DFT results

crystal	case	theory	remark	result
amorphous indium gallium zinc oxide with an atomic ratio of In:Ga:Zn = 1:2:1	Ga atom (bonded to 4 O; 3.59 Å from the defect) at an O vacancy holding two H (charge 0; as two H on metals; the missing O was bonded to 1 In, 1 Ga and 1 Zn; nearest metals Zn at 1.8 Å, Ga at 2.1 Å, In at 2.6 Å, Ga at 3.1 Å and Ga at 3.2 Å)	r2SCAN	such values missed their lab check; a learned potential made the glass; the sign means little, as η is near 1	⁷¹Ga quadrupole coupling constant (C_Q) 11.2 MHz; electric-field-gradient (EFG) asymmetry η 0.94
amorphous In-Ga-Zn oxide (In:Ga:Zn = 1:3:2)	Ga atom (bonded to 4 O; 3.71 Å from the defect) at an O vacancy (charge 0; the missing O was bonded to 2 Ga and 1 Zn; nearest metals Ga at 1.5 Å, Ga at 1.6 Å, Zn at 1.9 Å, Ga at 3.5 Å and Zn at 3.5 Å)	HSE06 on r2SCAN geometries	such values missed their lab check; a learned potential made the glass	⁷¹Ga quadrupole coupling constant (C_Q) -19.7 MHz
amorphous oxide of In and Ga in the atomic ratio 1:5	Ga atom (bonded to 4 O; 3.32 Å from the defect) at an O vacancy holding one H (charge -1; as H on metal; the missing O was bonded to 1 In and 2 Ga; nearest metals Ga at 1.8 Å, In at 2.1 Å, Ga at 2.1 Å, Ga at 3.4 Å and Ga at 3.6 Å)	HSE06 on r2SCAN geometries	such values missed their lab check; a learned potential made the glass; metals trap two of the electrons, and in HSE06 such forms are almost never as stable as charge +1	⁷¹Ga quadrupole coupling constant (C_Q) -18.0 MHz
amorphous indium gallium zinc oxide with an atomic ratio of In:Ga:Zn = 2:1:2	Ga atom (with a share of the trapped electrons; neighbours O at 1.88, 1.89 and 1.95 Å; nearest metal Zn at 2.46 Å; 1.91 Å from the defect) at an O vacancy (charge 0; the missing O was bonded to 1 Ga and 3 Zn; nearest metals Zn at 1.2 Å, Ga at 1.9 Å, Zn at 2.3 Å, Zn at 2.6 Å and Zn at 3.6 Å)	HSE06 on r2SCAN geometries	such values missed their lab check; a learned potential made the glass	⁷¹Ga quadrupole coupling constant (C_Q) 19.7 MHz; electric-field-gradient (EFG) asymmetry η 0.69
amorphous indium gallium zinc oxide with an atomic ratio of In:Ga:Zn = 1:4:1	Ga atom (bonded to 6 O; 3.30 Å from the defect) at interstitial H (charge -1; as H on metal; nearest metals Ga at 1.6 Å, Ga at 1.6 Å, Ga at 2.5 Å, Ga at 3.1 Å and Ga at 3.3 Å)	LAK on r2SCAN geometries	such values missed their lab check; a learned potential made the glass; usually not the lowest form at this charge; includes a lasting rearrangement of the glass	⁷¹Ga quadrupole coupling constant (C_Q) -12.3 MHz
amorphous oxide of Ga and Zn in the atomic ratio 1:5	Ga atom (bonded to 4 O; 3.84 Å from the defect) at an O vacancy holding two H (charge 0; as two H on metals; the missing O was bonded to 1 Ga and 3 Zn; nearest metals Ga at 1.8 Å, Zn at 2.0 Å, Zn at 2.7 Å, Zn at 2.8 Å and Zn at 3.1 Å)	HSE06 on r2SCAN geometries	such values missed their lab check; a learned potential made the glass	⁷¹Ga quadrupole coupling constant (C_Q) 17.4 MHz
amorphous Ga-Zn oxide (Ga:Zn = 5:1)	Ga atom (bonded to 4 O; 3.22 Å from the defect) at interstitial H (charge -1; as H on metal; nearest metals Ga at 1.6 Å, Ga at 2.7 Å, Ga at 3.2 Å, Ga at 3.2 Å and Zn at 3.4 Å)	r2SCAN	such values missed their lab check; a learned potential made the glass; usually not the lowest form at this charge; includes a lasting rearrangement of the glass	⁷¹Ga quadrupole coupling constant (C_Q) 13.5 MHz; electric-field-gradient (EFG) asymmetry η 0.80
amorphous Ga2O3	Ga atom (bonded to 4 O; 2.50 Å from the defect) at interstitial H (charge +1; as a hydroxyl; nearest metals Ga at 2.5 Å, Ga at 2.5 Å, Ga at 2.7 Å, Ga at 2.9 Å and Ga at 3.1 Å)	r2SCAN	such values missed their lab check; a learned potential made the glass	⁷¹Ga quadrupole coupling constant (C_Q) 20.5 MHz; electric-field-gradient (EFG) asymmetry η 0.89
amorphous oxide of Ga and Zn in the atomic ratio 1:2	Ga atom (bonded to 4 O at 1.80 to 1.88 Å), pristine structure from quench run 6	r2SCAN	such values missed their lab check; a learned potential made the glass; the sign means little, as η is near 1	⁷¹Ga quadrupole coupling constant (C_Q) -11.8 MHz; electric-field-gradient (EFG) asymmetry η 0.97
amorphous oxide of Ga and Zn in the atomic ratio 2:1	Ga atom (bonded to 4 O; 3.70 Å from the defect) at interstitial H (charge -1; as a hydroxyl; nearest metals Ga at 2.4 Å, Zn at 2.5 Å, Zn at 3.1 Å, Ga at 3.1 Å and Zn at 3.2 Å)	r2SCAN	such values missed their lab check; a learned potential made the glass; it may ionize in a larger cell; metals trap two of the electrons; the sign means little, as η is near 1	⁷¹Ga quadrupole coupling constant (C_Q) -22.5 MHz; electric-field-gradient (EFG) asymmetry η 0.99
amorphous indium gallium zinc oxide with an atomic ratio of In:Ga:Zn = 2:3:1	Ga atom (neighbours O at 1.83, 1.86 and 1.89 Å; H at 1.62 Å; nearest metal Ga at 2.81 Å; 1.62 Å from the defect) at an O vacancy with one H 3.4 Å away (charge -1; as H on metal; the missing O was bonded to 2 In, 1 Ga and 1 Zn; the metals nearest to the vacant site are In at 1.5 Å, In at 1.8 Å, In at 2.6 Å, In at 2.8 Å and Ga at 3.4 Å)	LAK on r2SCAN geometries	such values missed their lab check; a learned potential made the glass; metals trap two of the electrons, and in HSE06 such forms are almost never as stable as charge +1	⁷¹Ga quadrupole coupling constant (C_Q) 15.4 MHz; electric-field-gradient (EFG) asymmetry η 0.75
amorphous In-Ga-Zn oxide (In:Ga:Zn = 10:1:1)	Ga atom (with a share of the trapped electrons; neighbours O at 1.84, 1.88 and 1.91 Å; nearest metal In at 2.86 Å; 1.61 Å from the defect) at an O vacancy with one H 2.7 Å away (charge -1; as H on metal; the missing O was bonded to 3 In; the metals nearest to the vacant site are Ga at 1.6 Å, In at 2.1 Å, In at 2.1 Å, In at 2.2 Å and In at 3.9 Å)	HSE06 on r2SCAN geometries	such values missed their lab check; a learned potential made the glass; it may ionize in a larger cell; metals trap two of the electrons, and in HSE06 such forms are almost never as stable as charge +1; the sign means little, as η is near 1	⁷¹Ga quadrupole coupling constant (C_Q) -13.1 MHz; electric-field-gradient (EFG) asymmetry η 0.90
amorphous indium gallium zinc oxide with an atomic ratio of In:Ga:Zn = 2:1:3	Ga atom (bonded to 4 O; 3.43 Å from the defect) at interstitial H (charge -1; as H on metal; nearest metals Ga at 1.6 Å, Zn at 1.9 Å, Zn at 3.1 Å, In at 3.2 Å and In at 3.3 Å)	LAK on r2SCAN geometries	such values missed their lab check; a learned potential made the glass; usually not the lowest form at this charge; includes a lasting rearrangement of the glass	⁷¹Ga quadrupole coupling constant (C_Q) 8.0 MHz
amorphous oxide of In and Ga in the atomic ratio 1:1	Ga atom (bonded to 4 O; to 5 O without the defect; 3.35 Å from the defect) at interstitial H (charge -1; as H on metal; nearest metals In at 1.8 Å, In at 2.1 Å, In at 3.1 Å, Ga at 3.3 Å and Ga at 3.3 Å)	r2SCAN	such values missed their lab check; a learned potential made the glass; usually not the lowest form at this charge; includes a lasting rearrangement of the glass	⁷¹Ga quadrupole coupling constant (C_Q) -15.2 MHz; electric-field-gradient (EFG) asymmetry η 0.80
amorphous indium gallium zinc oxide with an atomic ratio of In:Ga:Zn = 3:2:1	Ga atom (bonded to 4 O; 3.72 Å from the defect) at an O vacancy (charge 0; the missing O was bonded to 2 In and 1 Ga; nearest metals In at 1.5 Å, In at 1.8 Å, Ga at 2.2 Å, In at 3.6 Å and Ga at 3.7 Å)	LAK on r2SCAN geometries	such values missed their lab check; a learned potential made the glass; the structure isn't a minimum in HSE06	⁷¹Ga quadrupole coupling constant (C_Q) -7.7 MHz
amorphous oxide of Ga and Zn in the atomic ratio 1:1	Ga atom (bonded to 4 O at 1.81 to 1.91 Å), pristine structure from quench run 5	r2SCAN	such values missed their lab check; a learned potential made the glass	⁷¹Ga quadrupole coupling constant (C_Q) -17.3 MHz; electric-field-gradient (EFG) asymmetry η 0.84
amorphous oxide of In and Ga in the atomic ratio 1:2	Ga atom (bonded to 4 O; 2.59 Å from the defect) at interstitial H (charge -1; as a hydroxyl; nearest metals Ga at 2.5 Å, Ga at 2.6 Å, In at 2.7 Å, In at 3.2 Å and Ga at 3.2 Å)	HSE06 on r2SCAN geometries	such values missed their lab check; a learned potential made the glass; metals trap two of the electrons, and in HSE06 such forms are almost never as stable as charge +1	⁷¹Ga quadrupole coupling constant (C_Q) 17.9 MHz
amorphous In-Ga oxide (In:Ga = 2:1)	Ga atom (bonded to 4 O; to 5 O without the defect; 2.29 Å from the defect) at an O vacancy (charge 0; the missing O was bonded to 3 In and 1 Ga; nearest metals In at 2.0 Å, In at 2.1 Å, In at 2.1 Å, Ga at 2.3 Å and Ga at 4.0 Å)	r2SCAN	such values missed their lab check; a learned potential made the glass; it may ionize in a larger cell	⁷¹Ga quadrupole coupling constant (C_Q) 19.3 MHz; electric-field-gradient (EFG) asymmetry η 0.32